With r2SCAN+rVV10//rev-vdW-DF2, we obtain for the dissociation of adsorbed CH3NH2 into adsorbed CH2NH2 and H on Ru(10-11) (remark: not checked against measurements) a surface reaction energy ΔE, each adsorbate in its own cell of -0.54 eV.
With optB88-vdW//rev-vdW-DF2, we obtain for the reaction Si(CH3)(OC(CH3)(CHC(CH3)(O)))* → SiOC(CH3)(CHC(CH3)(O))* + CH3* on Mo(110) (remark: not checked against measurements) a surface reaction energy ΔE, each adsorbate in its own cell of 0.36 eV.